Compound	Space group	System	Functional	Remark	Result	measured
CsNi2OF5	I-4m2	-	r2SCAN+U	the magnetic order is undecided	magnetic moment per atom 0.4 μB per atom	-
MnBO3	Pnma	-	DFT-PBEsol	-	maximum on-site magnetic moment 3.05 μ_B; magnetization 0.00 T; spin polarization ratio at the Fermi energy (absolute value) 0.0 %; energy advantage of parallel spin alignment over the best alternative arrangement -12 meV per magnetic atom	-
MnCoAs	Pnma	-	DFT-r2SCAN	-	heat of formation -0.3 eV/atom	-
CdMoO3(SeO3)	P21	-	r2SCAN+rVV10	-	layer exfoliation energy 34.0 meV Å⁻²	-
Ni7Sn8	P2/m	-	DFT-r2SCAN	-	heat of formation -0.2 eV/atom	-
LiAg3HfS4	P-43m	-	DFT-HSE06	-	magnetic moment per atom 0.0 μB per atom	-
Cu2TaS4	I-42m	-	r2SCAN+rVV10	the magnetic order is undecided	magnetic moment per atom 0.0 μB per atom	-
LiScSe2	Fd-3m	-	r2SCAN+rVV10	-	heat of formation -1.8 eV/atom	-
NaAuBr4	P-42c	-	DFT-HSE06	-	average volume per atom 36 Å³ per atom	-
Ag3BiS3	P-1	-	DFT-HSE06	-	computed minimum direct energy gap 1.94 eV	-
FrLaS2	P63/mmc	-	r2SCAN+rVV10	-	average volume per atom 33 Å³ per atom	-
KCdInP2	I-4m2	-	DFT-r2SCAN	-	volumetric mass density 4.10 g/cm^3; E_hull (compound itself excluded from the hull) 92 meV/atom; cohesive energy per atom 2.57 eV/atom	-
MnAlF5	Cmcm	-	r2SCAN+rVV10	-	volumetric mass density 3.53 g/cm^3; E_hull (compound itself excluded from the hull) 19 meV/atom; cohesive energy per atom 5.12 eV/atom	MnAlF5 (Ama2): density 3.52 g/cm³ (pycnometry)
Li2ZrN2	P-3m1	-	DFT-r2SCAN	-	computed E_gap 2.1 eV	-
Hf2Sn3O10	C2/m	-	DFT-r2SCAN	-	computed E_gap 3.8 eV	-
KTaS3	P21	-	HSE06 with spin-orbit coupling	-	overall uniaxial spin fraction at the conduction band minimum in HSE06 93 %; valence-band-edge valley splitting calculated with HSE06 0.000 meV; HSE06+SOC band gap indirectness (E_dir − E_g) 0.00 eV	-
NaYPb	F-43m	-	r2SCANh	-	magnetic moment per atom 0.0 μB per atom	-
rock-salt LiF	-	-	an optimally tuned hybrid (PBE-based)	-	excess of the minimum direct energy gap over E_g as predicted by the optimally tuned hybrid 0.00 eV; tuned fraction of short-range exact exchange 47.3 %; spatial spread of the Wannier orbital on which the hybrid functional is tuned 0.57 Å²	-
NaNbO2	P63/mmc	-	DFT-PBE	-	computed E_gap 1.4 eV	-
Ba2MgMnO6	Fm-3m	-	DFT-PBE	-	heat of formation -2.2 eV/atom	-
DyPtAuIn	P4/nmm	-	DFT-PBE	4f moments left out	magnetic moment per atom 0.0 μB per atom	-
Pd2ClF3	P-1	-	DFT-r2SCAN	-	average volume per atom 18 Å³ per atom	-
NaVMoO6	Cm	-	DFT-HSE06	-	computed minimum direct energy gap 4.28 eV	-
β-HgS	F-43m	(100) surface	DFT-PBE	-	VBM depth below vacuum 5.6 eV	HgS (phase not stated): ionisation energy 5.9 eV (photoelectric threshold)
IrBO3	R-3c	-	r2SCAN+U	-	volumetric mass density 9.05 g/cm^3; E_hull (compound itself excluded from the hull) 102 meV/atom	-
SrO	P63/mmc	-	PBE0	-	computed E_gap 5.4 eV	SrO (Fm-3m): band gap 5.8 eV
LaMnGe3	P63/mmc	-	DFT-r2SCAN	-	maximum on-site magnetic moment 3.43 μ_B; magnetization 0.36 T; spin polarization ratio at the Fermi energy (absolute value) 44 %; energy advantage of parallel spin alignment over the best alternative arrangement 86 meV per magnetic atom	-
Ba2CoNbO6	Fm-3m	-	DFT-r2SCAN	-	computed minimum direct energy gap 1.37 eV	-
Na2Zn4O5	C2/m	-	DFT-HSE06	-	computed E_gap 2.5 eV	-
CrH3TeO6	R3	-	DFT-r2SCAN	-	heat of formation -1.3 eV/atom	-
Li2ZnGeO4	Pc	-	DFT-r2SCAN	-	volumetric mass density 4.16 g/cm^3; E_hull (compound itself excluded from the hull) -35 meV/atom; cohesive energy per atom 4.53 eV/atom	-
CoCr2Se4	C2/m	-	r2SCAN+rVV10	-	heat of formation -0.7 eV/atom	-